First-principles data

According to DFT (PBEsol), Mg2Cd3O5 (space group I-4m2) (on the lattice of Mg2Zn3O5) has a mean NN distance of 1.959 Å and a mean Cd-site bond distance (CN = 4) of 2.069 Å.

At the DFT (PBEsol) level, a 2D sheet of SnSSe (in-plane εxx = εyy = +1%) shows a mean NN distance of 2.628 Å, a distance between the outermost atomic planes of 3.212 Å, a minimum distance from Sn to its nearest neighbors of 2.590 Å and a maximum distance from Sn to its first-shell neighbors of 2.701 Å.

According to PBE+D3(BJ), BiAsTe (space group P3m1) (on the lattice of BiSbTe) has a mean NN distance of 2.963 Å and an average As-site bond length (first coordination sphere) of 2.945 Å.

According to DFT (PBE), orthorhombic RuCoNiSi₆ (space group Imm2) (+1% biaxial (001) strain at constant perpendicular cell length) has a mean NN distance of 2.353 Å, a minimum distance from Si to its nearest neighbors of 2.332 Å and a maximum distance from Si to its first-shell neighbors of 2.971 Å.

According to r2SCAN meta-GGA, tetragonal ScPb₂SbO₆ (space group P4/mmm) (+3.6% biaxial (100) strain at constant perpendicular cell length) has a mean NN distance of 2.191 Å, a minimum distance from Sc to its nearest neighbors of 2.110 Å and a maximum distance from Sc to its first-shell neighbors of 2.156 Å.

According to DFT (PBE), hexagonal LuMn₅ (space group P6/mmm) (keeping the LuNi₅ lattice) has a mean NN distance of 2.482 Å and an average Mn-site bond length (first coordination sphere) of 2.421 Å.

According to r2SCAN meta-GGA, trigonal Cd₄SSeTe₂ (space group P3m1) (+1.5% biaxial (0001) strain at constant perpendicular cell length) has a mean NN distance of 2.702 Å, a minimum distance from Se to its nearest neighbors of 2.680 Å and a maximum distance from Se to its first-shell neighbors of 2.723 Å.

According to DFT (PBE), tetragonal W₄CoP (space group P4/mcc) (keeping the Nb₄CoP lattice) has a mean NN distance of 2.577 Å and a mean W-site bond distance (CN = 15) of 2.995 Å.

At the DFT (PBE) level, cubic Zr₃Sc (space group Pm3̄m) (keeping the CeZr₃ lattice) shows a mean NN distance of 3.256 Å and a mean Sc-site bond distance (CN = 12) of 3.256 Å.

According to PBE+D3(BJ), WSSe (space group P-3m1) (+3% biaxial strain in the (0001) plane, other dimensions held) has a mean NN distance of 2.474 Å, a minimum distance from W to its nearest neighbors of 2.436 Å and a maximum distance from W to its first-shell neighbors of 2.550 Å.

According to DFT (PBEsol), orthorhombic HfTaSi₂ (space group Immm) (keeping the TiTaSi₂ lattice) has a mean NN distance of 2.566 Å and a mean Hf-site bond distance (CN = 12) of 2.782 Å.

At the DFT (PBE) level, rhombohedral TaNbB₂ (space group R3̄m) (keeping the TaWB₂ lattice) shows a mean NN distance of 2.264 Å and a mean Nb-site bond distance (CN = 6) of 2.264 Å.

According to DFT (PBEsol), rocksalt TaC (uniaxial ε_[001] = +3%, ε⊥ = 0) has a mean NN distance of 2.222 Å, a minimum distance from C to its nearest neighbors of 2.222 Å and a maximum distance from C to its first-shell neighbors of 2.288 Å.

At the PBE+D3(BJ) level, trigonal In₃GaSe₄ (space group P3m1) (uniaxial ε_[0001] = +1%, ε⊥ = 0) shows a mean NN distance of 2.618 Å, a minimum distance from Ga to its nearest neighbors of 2.540 Å and a maximum distance from Ga to its first-shell neighbors of 2.632 Å.

According to DFT (PBE), a 2D sheet of Sb₂Te₃ (uniaxially strained by +0.8% along a shortest lattice vector) has a mean NN distance of 3.052 Å, a distance between the outermost atomic planes of 7.388 Å, a minimum distance from Te to its nearest neighbors of 3.017 Å, a maximum distance from Te to its first-shell neighbors of 3.195 Å and an in-plane lateral strain of -0.202 %.

At the DFT (PBE) level, orthorhombic BaTiO₃ (space group Amm2) (keeping the PbTiO₃ lattice) shows a mean NN distance of 2.060 Å and a mean Ba-site bond distance (CN = 5) of 2.777 Å.